Au4Sc(110) surface (I4/m) by r²SCAN → work function Φ 4.78 eV
In2RhLi (Fm-3m) by r²SCAN → net magnetic moment μ 0.00 Bohr magnetons per atom
In2IrLi(111) surface (Fm-3m) by r²SCAN → surface energy γ 0.89 J/m^2
Ce2SbTe (P4/mmm) by r²SCAN+rVV10 → net magnetic moment μ 0.57 Bohr magnetons per atom